First-principles data

one zinc atom on free-standing monolayer 1H-MoTe2 with one molybdenum vacancy by r2SCAN+rVV10 (remark: this method missed its lab check) => depth of the deepest binding site below the free-atom energy (positive if bound) 2.38 eV, penetration transition-state energy vs. free atom -0.17 eV, ΔE at the most stable site vs. bulk Zn -0.69 eV, formation energy of the pass-through transition state, referenced to bulk Zn 1.52 eV, lowest-energy-site energy with respect to an adatom on the pristine monolayer -2.17 eV, transition-state energy for passing through the sheet, relative to an adatom on the pristine sheet 0.04 eV
lone N atom on free-standing monolayer h-BN with a hexagonal hole made by removing the six atoms of one ring by r2SCAN+rVV10 (remark: barely checked against measurements) => E(host) + E(free atom) − E(host + atom) at the lowest-energy site 4.63 eV, E_ads(½ N2) at the deepest site 0.15 eV, relative stability vs an adatom on the pristine sheet at the deepest site (negative = more stable) -4.45 eV